Simulation summary

* wurtzite AlN (space group P6₃mc, hexagonal), Be substitutional on Al paired with a Zr substitutional on Al, energetically preferred configuration in each charge state: DFT-HSE06 (remark: not checked against measurements) E_f(strained) − E_f(unstrained) for q = +1 at E_F = E_VBM, hydrostatic ΔV/V_0 = -1.5% 130 meV, E_f(strained) − E_f(unstrained) for q = +1 at E_F = E_VBM, hydrostatic ΔV/V_0 = +1.5% -131 meV, change in defect formation energy at -2% biaxial strain in the (001) plane for charge state +1, with the Fermi level at the VBM 91 meV, change in defect formation energy at +2% biaxial strain in the (001) plane for charge state +1, with the Fermi level at the VBM -118 meV, ΔE_form (-1% strain, uniaxial stress ∥ [100], q = +1, E_F at VBM, most stable orientation) 10 meV, ΔE_form (+1% strain, uniaxial stress ∥ [100], q = +1, E_F at VBM, most stable orientation) -21 meV
* C (space group Fd3̄m, cubic), Al on a lattice site paired with interstitial C, energetically preferred configuration in each charge state: DFT-HSE06 E_f(strained) − E_f(unstrained) for q = -2 at E_F = E_VBM, hydrostatic ΔV/V_0 = -1.5% 912 meV, E_f(strained) − E_f(unstrained) for q = -2 at E_F = E_VBM, hydrostatic ΔV/V_0 = +1.5% -893 meV, E_f(ε) − E_f(0) for charge state q = -2 with E_F at the VBM, biaxial strain ε = -2% in the (001) plane, most favorable orientation 947 meV, E_f(ε) − E_f(0) for charge state q = -2 with E_F at the VBM, biaxial strain ε = +2% in the (001) plane, most favorable orientation -3031 meV, ΔE_form (-1% strain, uniaxial stress ∥ [110], q = -2, E_F at VBM, most stable orientation) 146 meV, ΔE_form (+1% strain, uniaxial stress ∥ [110], q = -2, E_F at VBM, most stable orientation) -836 meV
* corundum (Al₂O₃), Ge substitutional on Al paired with interstitial O, energetically preferred configuration in each charge state: DFT-HSE06 (remark: the pair may not be bound; not checked against measurements) E_f(strained) − E_f(unstrained) for q = +1 at E_F = E_VBM, hydrostatic ΔV/V_0 = -1.5% 234 meV, E_f(strained) − E_f(unstrained) for q = +1 at E_F = E_VBM, hydrostatic ΔV/V_0 = +1.5% -226 meV, change in defect formation energy at +2% biaxial strain in the (001) plane for charge state +1, with the Fermi level at the VBM -374 meV, ΔE_form (-1% strain, uniaxial stress ∥ [100], q = +1, E_F at VBM, most stable orientation) 68 meV, ΔE_form (+1% strain, uniaxial stress ∥ [100], q = +1, E_F at VBM, most stable orientation) -87 meV
* 4H-SiC, S substitutional on C paired with interstitial F, energetically preferred configuration in each charge state: DFT-HSE06 (remark: not checked against measurements) E_f(strained) − E_f(unstrained) for q = -1 at E_F = E_VBM, hydrostatic ΔV/V_0 = -1.5% 402 meV, E_f(strained) − E_f(unstrained) for q = -1 at E_F = E_VBM, hydrostatic ΔV/V_0 = +1.5% -393 meV, change in defect formation energy at +2% biaxial strain in the (001) plane for charge state -1, with the Fermi level at the VBM -1080 meV, ΔE_form (-1% strain, uniaxial stress ∥ [100], q = -1, E_F at VBM, most stable orientation) 101 meV, ΔE_form (+1% strain, uniaxial stress ∥ [100], q = -1, E_F at VBM, most stable orientation) -245 meV